HISS gives the (101) face of Y-Ni-Au compound Y5NiAu4 in P4/mmm (6.9 Å film) a computed band gap of 0.00 eV.
rVV10 gives an isolated sheet of Sb2OSSe in C2/m (1 layer) an energy of formation of -0.56 eV per atom.
SevenNet-l3i5 (machine-learned potential) gives the (100) face of lanthanum nickel ruthenium germanide LaNiRuGe2 in I-4m2 (8.1 Å film) (remark: doubtful: the cells may differ in a second way, such as a distortion that only some of them made, so their differences needn't come from the stated change) a surface energy of 1.09 J/m².
rVV10 gives the (100) face of calcium rhodium silicide CaRh2Si2 in I4/mmm (6.1 Å film) a surface energy of 1.72 J/m².
r²SCAN predicts that MgLaNO in Pca2_1 has an energy of formation of -2.17 eV per atom.
r2SCAN+rVV10 predicts that the (11-20) face of Ba2CdZnO2S2 in P3m1 (8.2 Å film) has a surface energy of 0.65 J/m².
SCAN+rVV10 predicts that tungsten substituting for lead in lead diselenide (PbSe2) in I4/mcm (1 in 8) (remark: doubtful: it includes the strain energy of another functional's geometry) has a substitution energy of 3.32 eV.
GGA-PBEsol gives the (010) face of Ta-Mo-Rh compound Ta3Mo2Rh in Cmmm (13.4 Å film) a surface energy of 3.40 J/m².
MACE-MPA-0 (machine-learned potential) gives the Ti-Ni-Sn compound Ti2Ni2Sn in P4_2/mnm an energy of formation of -0.48 eV per atom.
PET-OMat-S (machine-learned potential) predicts that the (001) face of Sc3GeS2 in Immm (11.2 Å film) has a surface energy of 0.96 J/m².
r2SCAN+rVV10 predicts that a neutral O vacancy in BaMnPtO6 in P312 (27-atom cell) has a computed widest gap near the Fermi level of 0.602 eV and a computed gap between filled and empty levels of 0.000 eV.
r²SCAN gives GaAl4As3Sb2 in I-4m2 an energy of formation of -0.41 eV per atom.